First-principles data

Task: estimate the LDA result for HfCuSn in P63mc.
Answer: density of states within about 0.2 eV of the Fermi level 0.395 states/eV per atom

Q: What does PBEsol+SOC give for Au2Al2S3Se in C2?
A: The computed band gap is 1.65 eV.